At the HSE06 level, a V<sub>Al</sub>[0] center in AlPt<sub>7</sub> (No. 225) (32-atom supercell) shows a D(E) averaged from about 0.4 eV below to about 0.4 eV above E<sub>F</sub> of 0.803 states/eV per atom. At the r2SCAN level, an Ir<sub>Nb</sub> center in barium metaniobate (No. 55) (1 in every 8 substituted) shows a ΔE<sub>sub</sub> of 8.51 eV.